DFT results

| Formula | Symmetry | System | Theory | Result |
|---|---|---|---|---|
| Hf-Pt-Al-Ni compound Hf4Pt16AlNi11 | Cm, No. 8 | - | r2SCAN | near-Fermi-level density of states (DOS, window half-width ≈ 0.4 eV) 0.701 states/eV per atom; degree of spin polarisation around EF -40.22 %; highest spin moment of any atom 0.983 Bohr magnetons |
| cobalt nickel silicide (CoNi4Si10) | C2/m, No. 12 | neutral antisite Co on the Si sublattice (site 3 of 5), 45-atom cell | r2SCAN | near-Fermi-level density of states (DOS, window half-width ≈ 0.4 eV) 0.230 states/eV per atom; degree of spin polarisation around EF -6.91 %; total spin magnetic moment of the cell 2.147 Bohr magnetons; highest spin moment of any atom 1.736 Bohr magnetons |
| Ru-Ni-Al compound RuNi4Al5 | P4/m, No. 83 | neutral antisite Ru on the Ni sublattice, 30-atom cell | TM | near-Fermi-level density of states (DOS, window half-width ≈ 0.4 eV) 0.443 states/eV per atom |
| Ta2NbC3 | P-3m1 | neutral Nb vacancy, 48-atom cell | PBEsol | near-Fermi-level density of states (DOS, window half-width ≈ 0.4 eV) 0.309 states/eV per atom |